With PBEsol, we obtain for RuTi₃ (space group Fm3̄m) a θD from elastic constants of 347.1 K. Calculations on MoPtW₂ (space group P4/mmm) with r2SCAN yield a θD from elastic constants of 352.8 K. With PBEsol, we obtain for vanadium(II) sulfide (space group P6̄m2) a θD from elastic constants of 697.5 K. With PBEsol, we obtain for Ba₂MgPd (space group R3m) a θD from elastic constants of 106.1 K. With HSE06, we obtain for AgGa₃Sc₂ (space group Pmm2) a θD from elastic constants of 390.2 K. With PBEsol, we obtain for Li₂SbTe₄Y (space group P2/m) a θD from elastic constants of 214.4 K. Calculations on In₅P₄Sb (space group Imm2) with PBEsol yield a θD from elastic constants of 266.3 K. With PBEsol, we obtain for AuPdSb₂ (space group P3̄m1) a θD from elastic constants of 169.4 K. With LDA, we obtain for CdMgO₄Zn₂ (space group I4̄m2) a θD from elastic constants of 538.4 K. With LDA, we obtain for Pb2HgSnSe4 (space group P2/m) a θD from elastic constants of 183.8 K. Calculations on BaPb₂S₃ (space group Immm) with PBEsol yield a θD from elastic constants of 176.5 K. Calculations on Al₃As₂P (space group Imm2) with PET-OMat-S (machine-learned potential) yield a θD from elastic constants of 420.5 K. With MACE-MPA-0 (machine-learned potential), we obtain for Pt3Pd6Tl2Cd (space group C2/m) a θD from elastic constants of 222.4 K. With PBEsol, we obtain for RbSe₄TlY₂ (space group P6̄m2) a θD from elastic constants of 221.8 K. Calculations on CGaNSi (space group P3m1) with PBEsol yield a θD from elastic constants of 816.3 K. Calculations on O₆Sn₂Zr (space group P3̄1m) with LDA+U yield a θD from elastic constants of 548.0 K. With PBEsol, we obtain for BaO₆OsRu (space group P312) (remark: doubtful) a θD from elastic constants of 306.7 K. With PBEsol, we obtain for cotunnite (lead dichloride) (space group Pnma) (at 2 gigapascals) a θD from elastic constants of 170.6 K. As measured, PbCl2 (orthorhombic, Pnma) at ambient pressure has a Debye temperature of 148.7 K (298 K, from elastic constants, from Hill average velocities, Brillouin scattering elastic constants). Calculations on Ga8P3As4Sb (space group Pm) with PBEsol yield a θD from elastic constants of 349.6 K. With PBEsol, we obtain for CdNTi₂ (space group Cmcm) a θD from elastic constants of 430.2 K. With PBEsol, we obtain for BaAuH3 (space group R3m) a θD from elastic constants of 188.5 K. With PET-OMat-S (machine-learned potential), we obtain for GaAlB2N4 (space group Pm) a θD from elastic constants of 1022 K. With PBEsol, we obtain for AlAuInSc (space group Pmmm) a θD from elastic constants of 305.8 K. With PBEsol, we obtain for BeHgS₂ (space group P4̄m2) a θD from elastic constants of 285.7 K. Calculations on MnFe2In3 (space group Cmmm) with MACE-MPA-0 (machine-learned potential) yield a θD from elastic constants of 279.1 K. Calculations on Ca4PtPd (space group C2/m) with PBEsol yield a θD from elastic constants of 137.7 K. Calculations on Pb₃Se₂Te₃Zn₂ (space group Cm) with PBEsol yield a θD from elastic constants of 136.7 K. Calculations on Ba₄CdSn₄Zn₃ (space group Imm2) with MACE-MPA-0 (machine-learned potential) yield a θD from elastic constants of 195.0 K. With PBEsol, we obtain for AsCdPSr₂ (space group P2₁/m) a θD from elastic constants of 220.0 K. Calculations on GaMgPt₂ (space group P4/mmm) with r2SCAN yield a θD from elastic constants of 308.2 K. With BEEF-vdW, we obtain for SrGaP (space group P3m1) a θD from elastic constants of 279.5 K. With r2SCAN, we obtain for delta′-niobium mononitride (space group P6₃/mmc) (at 2.5 gigapascals) a θD from elastic constants of 767.5 K. Measurements on NbN (phase not stated) at ambient pressure find a Debye temperature of 309 K.